First-principles data

bare W(110), dimethylbis(methylcyclopentadienyl)hafnium adsorbed on a full inhibitor layer of bis(dimethylamino)dimethylsilane (bound by SiMe2(NMe2)2 → SiC4H12N* + C2H6N*; 1.3 per nm²), less one molecule per cell,, 1.48 nm² cell, gas at 10 Pa by transition-state theory on optB88-vdW//r2SCAN+rVV10 (remark: not checked against measurements; the inhibitors move aside, over an unknown barrier; with estimated vibrations) → log10 of the equilibrium fractional coverage by the intact molecule at 250 °C, ignoring reactions -0.4
clean (0001) surface of ruthenium, bis(cyclopentadienyl)dimethylhafnium adsorbed on a full inhibitor layer of butanethiol (bound by BuSH → C4H9S* + ½ H2; 5.7 per nm²), less one molecule per cell,, lateral cell area 1.57 nm², under 10 Pa of gas by transition-state theory on optB88-vdW//r2SCAN+rVV10 (remark: not checked against measurements; with estimated vibrations) → log10 of the equilibrium fractional coverage by the intact molecule at 250 °C, ignoring reactions -6.2
amorphous HfO2 with 6.7 OH per nm², (cyclopentadienyl)tris(dimethylamido)hafnium adsorbed on a full inhibitor layer of trimethoxy(phenyl)silane (bound by SiPh(OMe)3 + H* → SiC8H11O2* + CH4O; 2.5 per nm²), less one molecule per cell,, 1.19 nm² cell, gas at 10 Pa by transition-state theory on optB88-vdW//r2SCAN+rVV10 (remark: not checked against measurements; one patch of a glass that a learned potential made; the reference layer relaxed to a lower form; with estimated vibrations) → log10 of the equilibrium fractional coverage by the intact molecule at 250 °C, ignoring reactions -2.8
(101) surface of α-cristobalite SiO2 with 4.9 single Si-OH groups per nm², HfCl4 adsorbed on a full inhibitor layer of (dimethylamino)trimethylsilane (bound by SiMe3(NMe2) + H* → SiC3H9* + C2H7N; 2.5 per nm²), less one molecule per cell,, lateral cell area 1.63 nm², under 10 Pa of gas by transition-state theory on ωB97M-V//r2SCAN+rVV10 (remark: not checked against measurements; with estimated vibrations) → log10 of the equilibrium fractional coverage by the intact molecule at 250 °C, ignoring reactions -2.2
(111)-oriented TiN terminated by a full monolayer of fluorine instead of the next plane of nitrogen, MoOCl4 adsorbed, lateral cell area 0.93 nm², under 10 Pa of gas by transition-state theory on optB88-vdW//r2SCAN+rVV10 (remark: not checked against measurements; includes a rearrangement of the surface) → log10 of the equilibrium fractional coverage by the intact molecule at 250 °C, ignoring reactions -5.9